Q: What does r2SCAN + T-matrix and Boltzmann transport give for interstitial Na (Na_i) in wurtzite ZnO (P6_3mc, #186) (1E20 defects/cc, defect charge +1, free-carrier scattering off) (remark: this method missed its lab check on dopants that give free carriers; the defect's scattering is probably a little low; the longest shear waves are probably too slow)?
A: The average phonon-defect scattering rate at 0.5 THz due to force-constant changes only is 0.045 ns⁻¹ and the average phonon-defect scattering rate at 1 THz due to force-constant changes only is 0.59 ns⁻¹.

Q: What does r2SCAN + T-matrix and Boltzmann transport give for a Sn-for-C substitution (SnC) in 3C-SiC (F-43m, #216) (q = +3, S = 3/2, without phonon–carrier scattering, n_def = 1×10²⁰ cm⁻³) (remark: this method missed its lab check on dopants that give free carriers; the defect's scattering is probably a little low; leaves out scattering by the defect's spin or reorientation)?
A: The average phonon-defect scattering rate at 2 THz due to force-constant changes only is 0.29 ns⁻¹, the average phonon-defect scattering rate at 3 THz due to force-constant changes only is 1.5 ns⁻¹, the average phonon-defect scattering rate at 4 THz due to force-constant changes only is 5.7 ns⁻¹, the average phonon-defect scattering rate at 6 THz due to force-constant changes only is 190 ns⁻¹, the average phonon-defect scattering rate at 8 THz due to force-constant changes only is 170 ns⁻¹ and the average phonon-defect scattering rate at 12 THz due to force-constant changes only is 130 ns⁻¹.